Computed values

With EAM (force field), we obtain for Co3Pd2Ni3 (Pm) a lowest optical phonon at the zone centre (negative if imaginary) of 72.70 cm⁻¹.